DFT results

## Ag1 Ge4 Pt3 Y2 in P-4m2, neutral platinum-on-yttrium antisite (Pt_{Y}), periodic cell with 30 atoms
HSE06 results
density of states within about 0.4 eV of the Fermi energy: 0.330 states/eV per atom

## ordered ZnAs1.25P0.75 in P1
PBEsol results
volume: 21.7 Å3/atom

## KCuH2 in C2/m, (110) surface, 12.5 Å film
PBEsol+D3(BJ) results
VBM depth below vacuum: 3.22 eV

## Cd4Hg4S5Te3 in Pm, Sb substituting for Te (site 1 of 3), 1 in 6
HSE06 results
calculated energy of the lowest unoccupied state relative to the highest occupied state: 0.000 eV

## LN-type ZnTiO3, iridium substitutional on titanium (Ir_{Ti}), 1/8 substitution
HSE06 results
remark: doubtful: it includes the strain energy of another functional's geometry
energy of substitution: 8.06 eV

## Al1 Ga1 Se4 Sr1(101) in P4/nbm, d_slab = 7.2 Å
BEEF-vdW results
electron affinity (EA): 3.95 eV

## ZrCo3B2 in R-3m
HSE06 results
density of states within about 0.4 eV of the Fermi energy: 0.292 states/eV per atom

## Ca1 In1 La1 Zn1(110) in F-43m, d_slab = 10.7 Å
r2SCAN results
surface energy per unit area: 0.80 J/m^2

## Cl3 Np1(0001) in P63/m, d_slab = 8.4 Å
PBEsol results
electron affinity (EA): 4.57 eV

## Fe2 Ga1 Mn1(100) in Immm, d_slab = 8.8 Å
r2SCAN results
surface energy per unit area: 1.77 J/m^2

## Al2 B1 Rh6(111) in Fm-3m, d_slab = 9.0 Å
r2SCAN results
surface energy per unit area: 1.98 J/m^2

## Ca2 Ga1 Rh4 Sn3 in C222, bismuth substitutional on tin (Bi_{Sn}) (4-fold site), 1/9 substitution
r2SCAN results
energy of substitution: 0.76 eV

## ordered Sc0.8Ga0.2N(001) in Immm, d_slab = 7.8 Å
PBEsol results
surface energy per unit area: 3.13 J/m^2

## Al2 Cu1 Ga1 Hf3 Rh2 in Amm2
HISS results
calculated VBM–CBM gap: 0.00 eV

## Ge1 Si6 in R-3m
r2SCAN results
calculated largest spacing between adjacent energy levels near the Fermi level: 0.731 eV
calculated energy of the lowest unoccupied state relative to the highest occupied state: 0.731 eV

## Y2CSe in P63/mmc, Cl substituting for Se, 1 in 8
vdW-DF3-opt1 results
calculated energy of the lowest unoccupied state relative to the highest occupied state: 0.000 eV